[r2SCAN meta-GGA] amorphous In-Ga-Zn oxide (In:Ga:Zn = 4:1:1), H atom (neighbours Ga at 1.57 Å (which has 3 O), In at 1.99 Å (5 O); nearest O at 2.24 and 2.51 Å) at an O vacancy holding one H (charge -1; as H on metal; the missing O was bonded to 2 In and 1 Ga; nearest metals In at 1.7 Å, In at 1.8 Å, In at 2.1 Å, In at 3.0 Å and In at 3.6 Å) (remark: such values missed their lab check, which had only other elements; a learned potential made the glass; it may ionize in a larger cell; metals trap two of the electrons, and in HSE06 such forms are almost never as stable as charge +1): ²H C_Q = 0.095 MHz, electric-field-gradient (EFG) asymmetry η = 0.09
[CCSD(T)//ωB97X-D3(BJ)] the gas-phase ion-pair formation e⁻ + GaO2 → GaO⁺ + O⁻ + e⁻ (remark: not checked against measurements): 0 K thermochemical threshold energy = 11.72 eV
[r2SCAN meta-GGA] 3C-SiC (F-43m) with Ge on 0.926% of the C sites (4.5×10²⁰ cm⁻³), periodic array of neutral dopants, at the undoped r2SCAN lattice, no spin-orbit coupling (remark: not checked against measurements): rms electron–defect scattering matrix element of the dopant multiplied by supercell volume Ω, for q = 1.44 Å⁻¹ at 0.00 eV from the conduction band edge = 59 eV Å³
[r2SCAN+rVV10 with PBEsol's Born charges and ε∞] anatase TiO2 with 2 Lu for Ti and 1 O vacancy in 8 formula units, lowest arrangement found, stress-free, space group P1, the ideal anatase cell's axes a ≤ b, single domain at 0 K and fixed strain (remark: this method missed its lab check; the anatase cell is probably only metastable; the anatase cell is partly reconstructed): relative permittivity ε_r in the b direction from the D–E chord between ±1 MV/cm = 22.5, ΔP_b at 1 MV/cm (stiffer polarity) = 1.88 μC/cm², volumetric capacitive energy density at 1 MV cm⁻¹ along b, for the field sign giving the smaller induced polarization = 0.95 J/cm³, ΔP_b from 0 to 1 MV/cm (E ∥ b, softer sense) = 1.92 μC/cm², volumetric capacitive energy density at 1 MV cm⁻¹ along b, for the field sign giving the larger induced polarization = 0.94 J/cm³
[rev-vdW-DF2//r2SCAN+rVV10] H2 adsorption complex on Si0.5Ge0.5(100)-(2x1) at an hydrogen coverage of one atom per dimer atom, not dissociated, surface concentration 0.82E14 cm-2 (remark: not checked against measurements; has an imaginary mode, so may not be a minimum; one random arrangement of the alloy): E_ads (negative for stable adsorption) = -0.05 eV
[r2SCAN meta-GGA] orthorhombic Zr3NiO (zirconium nickel oxide) (Cmcm), after r2SCAN structural relaxation, unit cell with a < c < b: (ρ₀λ)_a, constant mean free path = 12.3 ×10⁻¹⁶ Ω m², (ρ₀λ)_b, constant mean free path = 19.4 ×10⁻¹⁶ Ω m², ρ₀λ product along c (constant mean free path approximation) = 17.6 ×10⁻¹⁶ Ω m², ρ_0λ from the directionally averaged conductivity in the constant-mean-free-path approximation = 15.8 ×10⁻¹⁶ Ω m²
[LAK ΔSCF on r2SCAN geometries] amorphous indium gallium zinc oxide with an atomic ratio of In:Ga:Zn = 2:1:1, O atom (of those within 4 Å) whose 1s level changes most at interstitial H (charge -1) (remark: not checked against measurements; a learned potential made the glass; without the cell's charged background, about 0.2 eV higher per unit of positive charge; some sites include a lasting rearrangement of the glass; most sites probably have a lower form): mean O 1s binding energy of the 3 sites bound to 1 In, 1 Ga and 1 Zn minus that of all O atoms in the defect-free film = -0.30 eV
[r2SCAN+rVV10] 180° polarization domain wall on (11-20) in wurtzite-structure LiI, a-plane (armchair) inversion domain boundary, -3% basal-plane biaxial strain (remark: this method missed its lab check): interfacial expansion normal to the DW = 7 pm
[r2SCAN meta-GGA] Al at the Σ9 (221)[1-10] symmetric tilt grain boundary in bcc Mo, substituting on the most open Mo site, one solute atom per 0.89 nm² (remark: this method missed its lab check): ΔE_seg (bulk Mo substitutional reference, negative = exothermic segregation) = -0.19 eV
[r2SCAN+rVV10] Si(111) with a full monolayer of Cl, one bound to each top Si atom, surface Si atom (bonded to 3 Si, and to C of the adsorbate; 2.0 Å below the adsorbate-free surface's top heavy atom) beside reacted AlMe3 (split into C2H6AlCl (with Cl from the slab, with no bond to the surface) and CH3 (on Si)), θ = 0.87 nm⁻² (remark: other products may be lower): d(Si–Si) = 2.35 Å, Si–C bond length to the adsorbate = 1.89 Å
[transition-state theory on ωB97M-V//r2SCAN+rVV10] amorphous SiO2 with 4.1 OH per nm², reaction O-H* + Mo(NtBu)2(NMe2)2 → O-Mo(NtBu)2(NMe2)* + HNMe2 (Mo(NtBu)2(NMe2)2 = bis(tert-butylimido)bis(dimethylamido)molybdenum) at a full inhibitor layer of trimethoxy(propyl)silane (bound by Si(nPr)(OMe)3 + H* → SiC5H13O2* + CH4O; 2.8 per nm²), less one molecule per cell,, 1.45 nm² cell, gas at 10 Pa (remark: not checked against measurements; one patch of a glass that a learned potential made; the slab has a lower form; with estimated vibrations): Arrhenius activation energy of the reaction from the adsorbed state at 250 °C = 0.72 eV, log k (base 10, k in s⁻¹) for the surface reaction from the adsorbed state at 250 °C = 3.0, base-10 logarithm of the reverse rate coefficient in s⁻¹ at 250 °C = 6.1, Arrhenius activation energy for desorption of the gaseous product at 250 °C = 1.05 eV, lg(k_des/s⁻¹) for gaseous product desorption, T = 250 °C = 9.4, log10 γ (γ = reaction probability per collision) at 250 °C = -7.3
[r2SCAN on PBEsol geometries] orthorhombic ZrAl intermetallic (Cmcm), randomly placed Zr atoms on Al sites, defect-to-lattice-site ratio 6.2:100, corresponding to 12% of the aluminum positions: Fermi-level DOS per atom = 0.65 states/(eV atom)
[HSE06 hybrid DFT] tetragonal BaTiO3 (P4mm), In on Ba's site (remark: the perfect host is probably unstable at 0 K; the host's gap is unsure; this method missed its lab check): (+/0) defect level above the top of the valence band = 2.48 eV, (+/0) defect level below the bottom of the conduction band = 0.89 eV, (0/-) defect level above the top of the valence band = 2.72 eV, (0/-) defect level below the bottom of the conduction band = 0.65 eV
[r2SCAN+rVV10//rev-vdW-DF2] the reaction NHN* → N2* + H* on Cu(111) (remark: the same calculation in rev-vdW-DF2 missed its lab check; the saddle is mainly another motion than the bond's breaking): intrinsic activation energy of the surface step, from the adsorbed reactant = 0.45 eV
[ωB97X-D3(BJ)] gaseous AlMe(NH2)2, name: diamido(methyl)aluminium: Al partial atomic charge (Hirshfeld) = 0.58 e, Hirshfeld partial charge on the methyl (Me) ligand = -0.19 e, Hirshfeld q(NH2) per ligand = -0.20 e
[r2SCAN+rVV10] rearranged, fluorinated (-111) surface of monoclinic ZrO2 with fluorine on it, after adsorbing 3.0 molecules of HF per square nanometer, surface area of 1.33 nm² per cell (remark: a rebuilt layer, which a real surface needn't reach; from a provisional projection): mean F-Zr ICOHP (added F bonded to 1 H and 1 Zr) = -2.71 eV, mean F-Zr bond order ICOBI (added F bonded to 1 H and 1 Zr) = 0.30, mean F-H ICOHP (added F bonded to 1 H and 1 Zr) = -7.85 eV, mean F-H bond order ICOBI (added F bonded to 1 H and 1 Zr) = 0.54
[rev-vdW-DF2] MeSO3H adsorbed on bare Ru(0001), not dissociated, surface concentration 0.99E14 cm-2 (remark: at best metastable, as a reacted form is lower in r2SCAN+rVV10): shortest interfacial O-Ru bond, adsorbate O to substrate Ru = 2.31 Å
[r2SCAN meta-GGA] interstitial H near the Ge(001)/GeO2 interface, 0.8 Å inside a-GeO2 from interface 1, O coordination number 1 (q = +1) and 1 (q = -1) (remark: one site in one model; a metastable level in HSE06; includes a wider rearrangement of the stack; the H stays a proton, with its electrons on the stack's own atoms; the same calculation in HSE06 missed its lab check): energy of the 0/-1 charge transition level above the valence-band maximum of germanium = 0.16 eV
[scalar-relativistic ωB97M-V] isolated neutral Cl–Pd diatomic system, lowest state found, E(AB) − E(A) − E(B) (remark: not checked against measurements): E_int at R = 2 Å = -2.256 eV
[r2SCAN+rVV10] anatase TiO2 co-doped with 1 Ga substituting for Ti and 1 interstitial Li per 8 formula units, energetically preferred among sampled configurations, mechanically free, P222 structure (remark: not checked against measurements): average Ti bond length = 1.950 Å, shortest Ti–ligand distance = 1.925 Å, effective coordination number of Ti = 6, Δr_max(Ti) from the ideal site = 0.03 Å, average Ga bond length = 1.968 Å, shortest Ga–ligand distance = 1.954 Å
[r2SCAN meta-GGA] an O vacancy near the interface of Al2O3 on Ge(001), 0.4 Å into the amorphous Al2O3 from interface 1, the upper (001) face of Ge against Al2O3, total charge 0, reaction: among the atoms of the O vacancy + H2, a step that breaks Ge-H, Ge-H and Al-O and forms Ge-H, Ge-H, Ge-O, O-Al, Al-O and Al-H (remark: one path at one site in one model; a more direct path may be much lower; only H's modes are counted, with one too many at the saddle; not checked against measurements): ΔZPE of the forward barrier for H = -0.073 eV, zero-point energy of the transition state minus that of the reactant state, with deuterium = -0.052 eV, zero-point energy correction to the reverse barrier for hydrogen = -0.063 eV, zero-point shift of the backward barrier, ²H = -0.045 eV, ΔZPE of reaction for H = -0.010 eV, ZPE(final state) − ZPE(initial state), D isotope = -0.007 eV
[ωB97M-V//r2SCAN+rVV10] amorphous Si2N2O substrate exposing 1.7 NH2, 3.4 OH and 3.4 NH sites per square nanometer, reaction O-H* + HfCp(NMe2)3 → O-Hf(NMe2)3* + CpH (HfCp(NMe2)3 = (cyclopentadienyl)tris(dimethylamido)hafnium), A = 1.18 nm² per cell (remark: not checked against measurements; its edge-sharing tetrahedra may be unusually reactive; one patch of a glass that a learned potential made; the slab has a lower form): overall reaction energy, separated reactants to separated products = -0.70 eV
[r2SCAN meta-GGA] wurtzite AlN (P63mc), Li on Al's site, in its lowest form at each charge (remark: not checked against measurements): defect relaxation volume for q = 0 = 3.9 Å3, slope of the defect formation energy versus biaxial strain in the (001) plane (tensile positive) for charge state 0 = -112 meV/%, strain derivative of the defect formation energy for uniaxial stress along [100] (tensile strain positive), charge state 0, minimum over defect orientations = -66 meV/%, rate of change of the formation energy with uniaxial-stress tensile strain along [100], q = 0, highest value over orientations = -27 meV/%
[r2SCAN+SOC] orthorhombic ScGe2 (scandium germanide) (Cmcm), at the r2SCAN equilibrium geometry, lattice constants ordered c < a < b: G/A (ballistic) across (001) = 0.705 ×10¹⁵ S/m², G/A (ballistic) across (100) = 0.592 ×10¹⁵ S/m², G/A (ballistic) across (010) = 0.437 ×10¹⁵ S/m², G/A (ballistic) across (110) = 0.586 ×10¹⁵ S/m², G/A (ballistic) across (101) = 0.630 ×10¹⁵ S/m², G/A (ballistic) across (011) = 0.700 ×10¹⁵ S/m²
[DFT (PBEsol)] substitutional Al on Cu sites at the (112)[1-10] symmetric tilt grain boundary of θ-phase CuAl2, interface area per antisite atom A = 0.83 nm² (remark: not checked against measurements; the fracture surfaces are metastable): segregation energy at the free surface minus that at the interface per antisite atom (both negative if bound), for the most stable site on either fracture surface = -0.42 eV
[LAK ΔSCF on r2SCAN geometries] amorphous Ga-Zn oxide (Ga:Zn = 1:1), nearest metal to an H on metal at an O vacancy holding one H (charge +1) (remark: not checked against measurements; a learned potential made the glass; some sites include a lasting rearrangement of the glass): dispersion (1 s.d.) of zinc 2p core-level shifts among the 4 such sites occupied by zinc = 0.14 eV
[RPBE] diffusion of the Al vacancy along the coincidence interface of RuAl(110) with Ta-terminated WC-type TaN(0001), periodic interface cell with 6:10 surface cells, 24.7° between the lattices, TaN strain 1.6% × -0.5% (remark: the same calculation in r2SCAN missed its lab check; an idealized interface; not relaxed in its magnetic state): excess migration barrier over bulk for the easiest direction = 0.25 eV, migration barrier in the easiest direction minus the bulk's, plus the segregation energy = -0.83 eV
[HSE06 + Boltzmann transport with a constant mean free path] Pt3Ge2 (Cmcm), r2SCAN structure, axes a < c < b (remark: not checked against measurements): Δρ_⊥/ρ_0 (orbital, averaged over three axes, Bλ = 100 T·nm) = 1.6 %, Δρ_⊥/ρ_0 (orbital, averaged over three axes, Bλ = 1000 T·nm) = 39 %, orbital Δρ/ρ (B ∥ I, three-axis average, Bℓ = 100 T nm) = 1.1 %, orbital Δρ/ρ (B ∥ I, three-axis average, Bℓ = 1000 T nm) = 23 %
[PBEsol (partly with r2SCAN force constants) + T-matrix and Boltzmann transport] cubic BAs (F-43m), H on As's site, neutral, H relaxed off the site (remark: the same calculation in r2SCAN missed its lab check; from a small supercell, whose images affect the defect strongly): lattice thermal conductivity at 300 K for a defect concentration of 1 × 10¹⁷ cm⁻³ = 1220 W/(m·K), phonon thermal conductivity at 300 K and a defect density of 1 × 10¹⁸ cm⁻³ = 958 W/(m·K), κ_ph (T = 300 K, n_def = 1 × 10¹⁹ cm⁻³) = 364 W/(m·K), phonon thermal conductivity at 300 K and a defect density of 1 × 10²⁰ cm⁻³ = 98.5 W/(m·K)
[HSE06 on r2SCAN geometries] amorphous In-Ga-Zn oxide (In:Ga:Zn = 4:2:3), Ga atom (bonded to 4 O; 3.75 Å from the defect) at an O vacancy holding one H (charge +1; as H on metal; the missing O was bonded to 2 In and 1 Ga; nearest metals Ga at 1.7 Å, In at 2.2 Å, In at 2.3 Å, Zn at 2.7 Å and Zn at 3.5 Å) (remark: such values missed their lab check; a learned potential made the glass): ⁷¹Ga NMR quadrupolar coupling parameter C_Q = 16.5 MHz
[RPBE-D3//r2SCAN+rVV10] CO on hydroxylated anatase TiO2(001) with 4.7 terminal OH per nm², not dissociated, surface concentration 0.78E14 cm-2 (remark: not checked against measurements; the real surface's reconstruction is left out): E_ads (negative for stable adsorption) = -0.25 eV
[r2SCAN meta-GGA] amorphous InGaZnO4 of low density (4.75 g/cm³), Zn atom (bonded to 3 O; 3.60 Å from the defect) at an O vacancy holding one H (charge -1; as H on metal; the missing O was bonded to 2 In and 1 Zn; nearest metals In at 1.4 Å, In at 2.4 Å, Zn at 2.6 Å, Ga at 3.1 Å and In at 3.7 Å) (remark: such values missed their lab check; a learned potential made the glass; metals trap two of the electrons, and in HSE06 such forms are almost never as stable as charge +1): electric quadrupole interaction constant C_Q(⁶⁷Zn) = 46.9 MHz, electric-field-gradient (EFG) asymmetry η = 0.71